Calculated properties

orthorhombic InS (space group Pnnm) (started as P21/c) was studied in WC (remark: doubtful: it includes the strain energy of another functional's geometry), where its total energy with respect to the Pnnm structure equals 0.01 meV/atom.
Measurements on Sn (I41/amd) find a bulk modulus of 53 GPa. Within GGA-PBE, Sn (space group P6$_{3}$/mmc) is found to have a bulk modulus B$_{0}$ of 35 GPa.